Computed values

1. LaSb2 in P4/nmm, (100) surface, 13.6 Å film: r²SCAN surface energy 0.4 J/m²
2. (11-20)-oriented Al2Ni3PdHf2 surface in P3m1, film thickness 10.2 Å: r2SCAN+rVV10 surface energy 2.4 J/m²
3. (110)-oriented InAgAuCa surface in F-43m, film thickness 9.8 Å: LDA (remark: doubtful: it includes the strain energy of another functional's geometry) surface energy 0.9 J/m²
4. (100)-oriented NbTi2CN2 surface in I4mm, film thickness 7.6 Å: r2SCAN+D3(BJ)-ATM surface energy 3.4 J/m²
5. (111)-oriented In2Rh surface in Fm-3m, film thickness 14.5 Å: PBEsol surface energy 1.0 J/m²
6. (100)-oriented AgYSi surface in Pnma, film thickness 14.1 Å: PBEsol surface energy 1.6 J/m²
7. (10-10)-oriented InAu2La3Mg3 surface in P-62m, film thickness 19.6 Å: HSE06 (remark: doubtful: it includes the strain energy of another functional's geometry) surface energy 1.0 J/m²
8. (001)-oriented NiSeS surface in P2_13, film thickness 14.2 Å: LDA (remark: doubtful: it includes the strain energy of another functional's geometry) surface energy 0.7 J/m²
9. (10-10)-oriented Al3Pd2RhHf3 surface in P-62m, film thickness 12.4 Å: r2SCAN+D3(BJ)-ATM surface energy 2.3 J/m²
10. (11-20)-oriented AuCaAs surface in P6_3mc, film thickness 11.0 Å: PBEsol surface energy 0.8 J/m²
11. (10-11)-oriented Sn4CuPd2 surface in R-3m, film thickness 3.7 Å: HSE06 (remark: doubtful: it includes the strain energy of another functional's geometry) surface energy 0.7 J/m²
12. (100)-oriented Al3Ga2InP6 surface in C2, film thickness 17.6 Å: WC (remark: doubtful: it includes the strain energy of another functional's geometry) surface energy 0.9 J/m²
13. (100)-oriented V3SrO8 surface in C2/m, film thickness 4.3 Å: r²SCAN surface energy 1.6 J/m²
14. (001)-oriented K2NiF4-type CoK2F4 surface, film thickness 6.5 Å: PET-OMat-S (machine-learned potential) surface energy 0.2 J/m²
15. (11-20)-oriented Cu4Ag2Ni surface in R3m, film thickness 4.0 Å: PBEsol surface energy 1.6 J/m²
16. Ir3Co in P-6m2, (11-20) surface, 5.4 Å film: MACE-MPA-0 (machine-learned potential) surface energy 2.7 J/m²
17. (010)-oriented BaCs2I4 surface in C2/m, film thickness 12.7 Å: r2SCAN+D4 (remark: doubtful: it includes the strain energy of another functional's geometry) surface energy 0.3 J/m²
18. WMo2Ge6 in Immm, (010) surface, 16.4 Å film: LDA (remark: doubtful: it includes the strain energy of another functional's geometry) surface energy 1.9 J/m²
19. (010)-oriented MoNb2HfC4 surface in C2/m, film thickness 7.9 Å: LDA (remark: doubtful: it includes the strain energy of another functional's geometry) surface energy 3.4 J/m²
20. (100)-oriented Al4Ni2CoIr surface in I4mm, film thickness 6.0 Å: r²SCAN surface energy 2.0 J/m²
21. (11-20)-oriented MoGe2 surface in P6_222, film thickness 8.8 Å: r²SCAN surface energy 1.4 J/m²
22. (100)-oriented IrY3 surface in Pnma, film thickness 10.7 Å: TM (remark: doubtful: it includes the strain energy of another functional's geometry) surface energy 1.5 J/m²
23. (11-20)-oriented SnPb2STe2 surface in P-3m1, film thickness 8.8 Å: revTPSS (remark: doubtful: it includes the strain energy of another functional's geometry) surface energy 0.3 J/m²
24. (001)-oriented Pd3Ta surface in Pmmn, film thickness 14.5 Å: PBEsol surface energy 2.0 J/m²